Computed values

HSE06+BSE predicts that LaTaO4 in P2/c (remark: doubtful) has a binding energy of the lowest direct exciton of 0.897 eV and a refractive index at 589 nm with excitons of 2.168.

In experiments on BaTiO3 (P4mm), the refractive index is 2.365 (at 546 nm). HSE06+BSE predicts that tetragonal perovskite barium metatitanate has a binding energy of the lowest direct exciton of 0.414 eV, an energy of the lowest bright exciton of 3.420 eV, an onset of strong absorption (10 per μm) of 3.293 eV, a reflectance at 589 nm of 18.02 % and a refractive index at 589 nm of 2.475.

HSE06+BSE predicts that ordered Si$_{0.5}$Ge$_{0.5}$O$_2$ in P2$_1$, No. 4 (4 + 4 superlattice) has a binding energy of the lowest direct exciton of 1.319 eV and a refractive index at 589 nm with excitons of 1.647.

When KTa0.5Nb0.5O3 (alloy) is measured, the refractive index is 2.275 (film, at 488 nm). HSE06+BSE gives K$_2$TaNbO$_6$ in R3m, No. 160 (1 + 1 superlattice) a binding energy of the lowest direct exciton of 0.517 eV, a reflectance at 589 nm of 16.39 % and a refractive index at 589 nm of 2.361.